First-principles data

compound, system, theory, remark, change in electron barrier height on polarisation reversal (pointing away from the electrode minus towards it) [eV]
zero-bias junction of FE Hf0.5Zr0.5O2(001) (Pca2_1) with Ti-terminated TiN(111) on both sides, "8 cation planes thick, ordered alloy, rock-salt TiN strained to fit the film, abrupt single-domain model, polarization counted from cubic fluorite, with 1/2 N added for each outermost cation at its top interface, at the top electrode", RPBE on r2SCAN+rVV10 geometries, "the same calculation in r2SCAN+rVV10 missed its lab check; a band edge is near the Fermi level in r2SCAN+rVV10, so carriers may spill into the film; includes any change in the interface's bonding", 0.74
short-circuited Al(111)/wurtzite Al0.67Sc0.33N(0001)/Al(111) capacitor, "8 cation planes thick, ordered alloy with zigzag chains of the rarer cation, fcc Al strained to fit the film, abrupt single-domain model, with 1/3 F added for each outermost cation at its top interface, at the bottom electrode", PBEsol with a finer k-mesh on r2SCAN+rVV10 geometries, the same calculation in r2SCAN+rVV10 missed its lab check; an electrode reconstructed; includes any change in the interface's bonding, -0.20
short-circuited W(110)/wurtzite Al0.75Sc0.25N(0001)/W(110) capacitor, "8 cation layers, cation-ordered alloy with the minority species in zigzag chains, body-centered cubic W strained into lattice match with the film, sharp-interface monodomain model", TASK on r2SCAN+rVV10 geometries, the same calculation in r2SCAN+rVV10 missed its lab check; the electrode is strained by up to 6.7%; includes any change in the interface's bonding, -0.96
short-circuited Pd(111)/wurtzite Al0.67Sc0.33N(0001)/Pd(111) capacitor, "t_FE = 8 cation layers, ordered alloy (minority-cation zigzag chains), Pd (fcc) strained to the FE, abrupt interfaces, single domain", spin-polarized r2SCAN+rVV10 on geometries relaxed without spin, the same calculation in r2SCAN+rVV10 missed its lab check; includes any change in the interface's bonding, 0.27